First-principles data

rev-vdW-DF2 predicts that (CH3)2NNH2 coadsorbed with acac on Ru(0001) (acac preadsorbed at 2.5 nm⁻²) (1.59 nm² cell, acac: acetylacetonate) has a minimum adsorbate–surface N–Ru distance of 2.19 Å, a largest C-N bond length inside the adsorbate of 1.48 Å and a N–N bond distance in the adsorbate of 1.48 Å.